DFT results

Q: What does hybrid DFT (HSE06) give for an Os-for-Hf substitution in monoclinic HfO2 [P21/c, No. 14] (charge -3, spin 1/2, about C1 symmetry, nucleus: Hf with 7 O at 2.05 to 2.21 Å, 3.52 Å from the atom with the most spin, mean of 2 alike) (remark: this charge is never the stable one)?
A: The spin density integrated over the atom's Voronoi cell is 0.003 electrons and the d contribution to the site's PAW-sphere spin magnetisation is 0.003 electrons.

Q: What does r²SCAN on HSE06 geometries give for Os on Si's site in β-Si3N4 [P63/m] (charge +1, spin 1/2, about Cs symmetry, nucleus: Si with 4 N at 1.73 Å, 5.36 Å from the atom with the most spin, mean of 2 alike)?
A: The spin density integrated over the atom's Voronoi cell is 0.001 electrons.

Task: estimate the DD-PBE0 on HSE06 geometries result for an Os-for-Zr substitution in monoclinic ZrO2 [P21/c, No. 14] (charge 0, spin 1, about C1 symmetry, nucleus: Zr with 7 O at 2.04 to 2.31 Å, 3.41 Å from the atom with the most spin).
Answer: spin density integrated over the atom's Voronoi cell 0.004 electrons

Task: estimate the DD-PBE0 on HSE06 geometries result for Al on Si's site next to interstitial Li in alpha-quartz SiO2 [P3221] (charge -1, spin 1/2, about C1 symmetry, nucleus: Si with 4 O at 1.63 to 1.70 Å and 1 Li at 2.62 Å, 2.65 Å from the atom with the most spin) (remark: this charge is never the stable one).
Answer: spin density integrated over the atom's Voronoi cell 0.189 electrons

Task: estimate the hybrid DFT (HSE06) result for Mn on B's site in BN [F-43m] (charge +2, spin 1, about Td symmetry, nucleus: Mn with 4 N at 1.73 Å, part of the defect and with the most spin).
Answer: spin density integrated over the atom's Voronoi cell 2.246 electrons, s-projected spin magnetization within the atom's PAW sphere 0.017 electrons, l = 1 component of the spin population in the atom's PAW sphere -0.021 electrons and d contribution to the site's PAW-sphere spin magnetisation 2.221 electrons

Task: estimate the DD-PBE0 on HSE06 geometries result for a Sc-for-Si substitution complexed with a P-for-C substitution in 4H-SiC (4H polytype, charge +1, spin 1/2, on the quasi-cubic site of C and the quasi-cubic site of Si, about Cs symmetry, nucleus: Si with 4 C at 1.86 to 1.88 Å, 1.86 Å from the atom with the most spin, mean of 2 alike).
Answer: spin density integrated over the atom's Voronoi cell 0.002 electrons

Task: estimate the r²SCAN on HSE06 geometries result for a Fe-for-Ga substitution complexed with an As-for-N substitution in α-GaN (charge +2, spin 5/2, about Cs symmetry, nucleus: Ga with 4 N at 1.91 to 1.98 Å, 2.78 Å from the atom with the most spin) (remark: a state with opposed spins is lower; not HSE06's ground state; not a gapped ground state in this method).
Answer: spin density integrated over the atom's Voronoi cell 0.003 electrons

Task: estimate the r²SCAN on HSE06 geometries result for Pd on Ga's site in zinc-blende GaP [F-43m] (charge 0, spin 3/2, about Td symmetry, nucleus: P with 1 Pd at 2.36 Å and 3 Ga at 2.36 Å, 2.36 Å from the atom with the most spin, mean of 4 alike) (remark: the ground state is unsure).
Answer: spin density integrated over the atom's Voronoi cell 0.307 electrons

Q: What does PBEsol on HSE06 geometries give for Ge on La's site next to interstitial O in hexagonal La2O3 [P-3m1] (charge 0, spin 1/2, about C1 symmetry, nucleus: La with 7 O at 2.37 to 2.67 Å, 2.63 Å from the atom with the most spin) (remark: this charge is never the stable one)?
A: The spin density integrated over the atom's Voronoi cell is -0.001 electrons.

Task: estimate the hybrid DFT (HSE06) result for a K-for-Zn substitution in B4 ZnO (charge 0, spin 1/2, about Cs symmetry, nucleus: Zn with 4 O at 1.95 to 1.98 Å, 4.67 Å from the atom with the most spin, mean of 2 alike).
Answer: spin density integrated over the atom's Voronoi cell 0.002 electrons, l = 1 component of the spin population in the atom's PAW sphere 0.001 electrons and d contribution to the site's PAW-sphere spin magnetisation 0.002 electrons

Task: estimate the DD-PBE0 on HSE06 geometries result for a Ga monovacancy complexed with a Se-for-As substitution in zinc blende GaAs [F-43m, No. 216] (charge -1, spin 1/2, about Cs symmetry, nucleus: Ga with 4 As at 2.46 to 2.50 Å, 2.47 Å from the atom with the most spin, mean of 2 alike) (remark: probably depends on the cell's size).
Answer: spin density integrated over the atom's Voronoi cell 0.031 electrons

Task: estimate the r²SCAN on HSE06 geometries result for Au on Ge's site in diamond-cubic Ge [Fd-3m] (at the measured lattice, charge 0, spin 1/2, about Cs symmetry, nucleus: Ge with 4 Ge at 2.43 to 2.46 Å, 4.73 Å from the atom with the most spin, mean of 2 alike) (remark: sensitive to the k-mesh).
Answer: spin density integrated over the atom's Voronoi cell 0.018 electrons

Q: What does hybrid DFT (HSE06) give for a Zr-for-Al substitution complexed with a Zr-for-Al substitution in corundum (Al2O3) (charge -1, spin 1/2, about Ci symmetry, nucleus: Zr with 6 O at 2.07 to 2.23 Å, part of the defect and with the most spin, mean of 2 alike)?
A: The spin density integrated over the atom's Voronoi cell is 0.334 electrons, the s-projected spin magnetization within the atom's PAW sphere is 0.024 electrons, the l = 1 component of the spin population in the atom's PAW sphere is 0.001 electrons, the d contribution to the site's PAW-sphere spin magnetisation is 0.230 electrons and the atomic f spin population ρf (PAW sphere) is 0.002 electrons.

Q: What does hybrid DFT (HSE06) give for In on Sn's site in rutile SnO2 [P42/mnm] (charge 0, spin 1/2, about Cs symmetry, nucleus: Sn with 6 O at 1.99 to 2.15 Å, 2.15 Å from the atom with the most spin)?
A: The spin density integrated over the atom's Voronoi cell is -0.006 electrons, the s-projected spin magnetization within the atom's PAW sphere is -0.003 electrons, the l = 1 component of the spin population in the atom's PAW sphere is -0.006 electrons, the d contribution to the site's PAW-sphere spin magnetisation is -0.003 electrons and the atomic f spin population ρf (PAW sphere) is 0.001 electrons.

Q: What does r²SCAN on HSE06 geometries give for a substitutional Se atom complexed with a substitutional S atom in Si-I (charge +1, spin 1/2, about C3v symmetry, nucleus: Si with 4 Si at 2.35 to 2.36 Å, 3.86 Å from the atom with the most spin, mean of 3 alike) (remark: probably depends on the cell's size; sensitive to the k-mesh)?
A: The spin density integrated over the atom's Voronoi cell is 0.006 electrons.

Task: estimate the PBEsol on HSE06 geometries result for Al on Y's site next to interstitial O in cubic Y2O3 [Ia-3] (charge +1, spin 1/2, on the Y site with 6 O at a mean 2.28 Å, about C1 symmetry, nucleus: Y with 7 O at 2.23 to 2.51 Å, 2.25 Å from the atom with the most spin) (remark: this charge is never the stable one).
Answer: spin density integrated over the atom's Voronoi cell -0.009 electrons

Task: estimate the r²SCAN on HSE06 geometries result for an In monovacancy complexed with a S-for-P substitution in zinc blende InP (charge 0, spin 1, about Cs symmetry, nucleus: P with 3 In at 2.55 to 2.56 Å, with the most spin, mean of 2 alike) (remark: the ground state is unsure).
Answer: spin density integrated over the atom's Voronoi cell 0.727 electrons

Q: What does hybrid DFT (HSE06) give for a N monovacancy complexed with an Y-for-Al substitution in 2H-AlN (charge -2, spin 1/2, about Cs symmetry, nucleus: Y with 4 N at 2.22 to 2.90 Å, part of the defect and with the most spin)?
A: The spin density integrated over the atom's Voronoi cell is 0.260 electrons, the s-projected spin magnetization within the atom's PAW sphere is 0.005 electrons, the l = 1 component of the spin population in the atom's PAW sphere is 0.095 electrons, the d contribution to the site's PAW-sphere spin magnetisation is 0.181 electrons and the atomic f spin population ρf (PAW sphere) is 0.005 electrons.

Task: estimate the DD-PBE0 on HSE06 geometries result for a Bi-for-Hf substitution in zircon-type HfSiO4 (charge 0, spin 1/2, about D2d symmetry, nucleus: Hf with 8 O at 2.10 to 2.29 Å, 3.65 Å from the atom with the most spin, mean of 4 alike).
Answer: spin density integrated over the atom's Voronoi cell -0.003 electrons

Q: What does DD-PBE0 on HSE06 geometries give for Ag on C's site in C [Fd-3m] (charge +2, spin 1/2, about C3v symmetry, nucleus: Ag with 12 C at 1.89 to 2.56 Å, part of the defect, 1.89 Å from the atom with the most spin)?
A: The spin density integrated over the atom's Voronoi cell is 0.136 electrons.

Q: What does DD-PBE0 on HSE06 geometries give for an Y-for-Zr substitution in zircon (ZrSiO4) (charge 0, spin 1/2, about C1 symmetry, nucleus: Y with 8 O at 2.22 to 2.39 Å, part of the defect, 4.83 Å from the atom with the most spin) (remark: the defect's images may have set the spin's place)?
A: The spin density integrated over the atom's Voronoi cell is 0.002 electrons.

Task: estimate the hybrid DFT (HSE06) result for a N-for-O substitution complexed with a F-for-O substitution in HfZrO4 [Pc, No. 7] (polar orthorhombic phase, Hf and Zr in alternate (001) planes, charge -1, spin 1/2, on the O site with 1 Hf and 2 Zr at a mean 2.11 Å and the O site with 2 Hf and 2 Zr at a mean 2.19 Å, about C1 symmetry, nucleus: Zr with 6 O at 2.11 to 2.41 Å and 1 F at 2.17 Å, with the most spin).
Answer: spin density integrated over the atom's Voronoi cell 0.446 electrons, s-projected spin magnetization within the atom's PAW sphere 0.037 electrons, l = 1 component of the spin population in the atom's PAW sphere -0.001 electrons, d contribution to the site's PAW-sphere spin magnetisation 0.341 electrons and atomic f spin population ρf (PAW sphere) 0.001 electrons

Task: estimate the DD-PBE0 on HSE06 geometries result for a Sc-for-Mg substitution complexed with a Sc-for-Mg substitution in periclase (MgO) (charge +1, spin 1/2, about D2h symmetry, nucleus: Sc with 6 O at 2.11 to 2.17 Å, part of the defect and with the most spin, mean of 2 alike).
Answer: spin density integrated over the atom's Voronoi cell 0.394 electrons